Computed values

Calculations on palladium selenide (Pd5Se2) [P-1] with OFR2 yield a D(E) averaged from about 0.4 eV below to about 0.4 eV above EF of 0.652 states/eV per atom. With vdW-DF-C09, we obtain for a Zr atom occupying a Ca lattice site in intermetallic BaSrCa2Pt [P2/m] (sublattice concentration 1/12) a D(E) averaged from about 0.4 eV below to about 0.4 eV above EF of 0.801 states/eV per atom. Calculations on neutral Hf on the Al site (site 2 of 3) in intermetallic HfRh6Al5 [C2/m] (calculated in a cell of 36 atoms) with SCAN yield a D(E) averaged from about 0.4 eV below to about 0.4 eV above EF of 0.413 states/eV per atom. Calculations on neutral interstitial N in intermetallic IrCo6Pt [P-6m2] (calculated in a cell of 24 atoms) with r2SCAN yield a D(E) averaged from about 0.4 eV below to about 0.4 eV above EF of 0.752 states/eV per atom, an electron spin polarization in an energy window around EF of -55.39 % and a largest local magnetic moment (spin contribution) of 2.026 μ_B. With HSE06, we obtain for a C atom occupying a N lattice site (next to 3 Mo and 3 Zr) in zirconium molybdenum nitride (ZrMoN2) [Pnma] (sublattice concentration 1/16) a D(E) averaged from about 0.4 eV below to about 0.4 eV above EF of 0.201 states/eV per atom. With r2SCAN, we obtain for Zr4GeSi [P4/mcc] a D(E) averaged from about 0.4 eV below to about 0.4 eV above EF of 0.518 states/eV per atom. Calculations on tantalum silicide (Ta3Si2) [P4/mbm] with AM05 yield a D(E) averaged from about 0.4 eV below to about 0.4 eV above EF of 0.538 states/eV per atom. Calculations on a P atom occupying a Se lattice site in Cu2CaSb2O4Se2 [P-1] (sublattice concentration 1/8) with LDA yield a D(E) averaged from about 0.4 eV below to about 0.4 eV above EF of 0.356 states/eV per atom.